With rev-vdW-DF2, we obtain for neutral interstitial lithium (Liᵢ) in 3R graphite (C) (in-plane strain: -0.75% biaxial, plane: (0001), cell size: 32 atoms, μi = μi(pure element)) an E_f of 0.09 eV.

With PET-MAD-S 1.6 (machine-learned potential), we obtain for a neutral F interstitial in Si2CGe in P3m1 (36-atom cell, from the pure elements) an E_f of -2.28 eV.